Zn4SbB3O10 [Cm], on the lattice of Cd4SbB3O10 by PBE+D4 => hole effective mass mh* harmonically averaged over directions 2.646 m0
W₂CdMgO₈ [P2] by PBE (remark: doubtful) => hole effective mass mh* harmonically averaged over directions 2.425 m0
NaAlH₄ (sodium alanate) [P4₂/nmc] by PBEsol => hole effective mass mh* harmonically averaged over directions 0.994 m0
Al₈P₅As₃ [Pm] by PBE => hole effective mass mh* harmonically averaged over directions 0.354 m0
GeSi₂N₄ [Cc] by PBEsol (remark: doubtful) => hole effective mass mh* harmonically averaged over directions 1.375 m0
In3GaP4 [Cm] by r2SCAN => hole effective mass mh* harmonically averaged over directions 0.208 m0
NbBiCa₂O₆ [I4/m] by PBE => hole effective mass mh* harmonically averaged over directions 0.461 m0
GaB₂AsSb₂ [Imm2] by PBEsol => hole effective mass mh* harmonically averaged over directions 0.163 m0
CsLiS2 [P3m1] by PBE => hole effective mass mh* harmonically averaged over directions 2.085 m0
Bi₂STe₂ [R3m] by PBEsol+D3(BJ) => hole effective mass mh* harmonically averaged over directions 0.152 m0
orthorhombic lanthanum scandate, +2% biaxial strain in (001), no Poisson relaxation by PBEsol => hole effective mass mh* harmonically averaged over directions 1.508 m0, E(ε) − E(0) 10.84 meV atom⁻¹, mean biaxial stress (tension positive) 6.706 GPa
Sc5Ga2N7 [R-3m], +1.5% biaxial strain in the (0001) plane by PBE => hole effective mass mh* harmonically averaged over directions 0.609 m0, E(ε) − E(0) 6.866 meV atom⁻¹, mean biaxial stress (tension positive) 6.707 GPa
ZnCd₂MgO₄ [Pm], +1.6% biaxial strain in (100), no Poisson relaxation by PBEsol => hole effective mass mh* harmonically averaged over directions 0.344 m0, E(ε) − E(0) 5.574 meV atom⁻¹, mean biaxial stress (tension positive) 4.178 GPa
CuBiSeO [P4/nmm], (110) biaxial strain, ε = -2% by r2SCAN => hole effective mass mh* harmonically averaged over directions 0.477 m0 [measured: CuBiSeO (P4/nmm): hole mass = 0.8 m_e (polycrystal, 298 K, density-of-states, undoped, single parabolic band analysis with acoustic phonon scattering, Seebeck and carrier concentration)]
Sr₆SiGeO₂ [Pmma], (001) biaxial strain, ε = +1.6% by PBE (remark: doubtful: the gap is so narrow that the bands may be inverted) => hole effective mass mh* harmonically averaged over directions 0.113 m0
AlN (aluminum nitride) by MS2 => hole effective mass mh* harmonically averaged over directions 0.648 m0
SnSi₅C₆ [C2] by GLLB-SC => hole effective mass mh* harmonically averaged over directions 0.581 m0
m-hafnium oxide, external pressure of 2.5 GPa by PBE => hole effective mass mh* harmonically averaged over directions 2.422 m0
TiSi₃O₈ [P3], external pressure of 1.5 GPa by GLLB-SC (remark: doubtful) => hole effective mass mh* harmonically averaged over directions 2.424 m0
HfAl₂CaO₆ [P4/mmm], external pressure of 6 GPa by PBE => hole effective mass mh* harmonically averaged over directions 0.811 m0
ZnMg₃O₄ [P3m1], (112̄0) biaxial strain, ε = -1.5% by PBE => hole effective mass mh* harmonically averaged over directions 1.020 m0
Sc2O3 [Pna21] by r2SCAN+SOC => hole effective mass mh* harmonically averaged over directions 2.489 m0
Sn₂O₃ (tin sesquioxide) [P2₁/c], constrained to the Pb₂O₃ lattice by r2SCAN => hole effective mass mh* harmonically averaged over directions 1.482 m0
MoSeTe [P6̄m2] by rev-vdW-DF2 (remark: doubtful) => hole effective mass mh* harmonically averaged over directions 0.905 m0
BiAgCl₄, nanosheet, +2% uniaxial strain along the shortest lattice vector by PBEsol (remark: doubtful) => hole effective mass mh* harmonically averaged over directions 1.340 m0
HfTiPb₂O₆ [Amm2] by revPBE => hole effective mass mh* harmonically averaged over directions 0.565 m0
Mg2Zn3S5 [R3m], -1.5% biaxial strain in the (0001) plane by PBE => hole effective mass mh* harmonically averaged over directions 0.521 m0
SnGeO₄ [Pnc2], (001) biaxial strain, ε = -1.5% by PBEsol (remark: doubtful) => hole effective mass mh* harmonically averaged over directions 2.416 m0
wurtzite cadmium selenide by r2SCAN+D3(BJ) => hole effective mass mh* harmonically averaged over directions 0.271 m0 [measured: hole mass = 0.6 m_e (density-of-states)]
Ge₂SSe [Pmn2₁] by LDA => hole effective mass mh* harmonically averaged over directions 0.244 m0
GaInN₂ [Cm], under uniaxial strain of +1.6% in the [100] direction, other dimensions fixed by PBE (remark: doubtful: the gap is so narrow that the bands may be inverted) => hole effective mass mh* harmonically averaged over directions 0.113 m0
Ti₃SrBa₂O₉ [Amm2] by PBEsol (remark: doubtful) => hole effective mass mh* harmonically averaged over directions 1.186 m0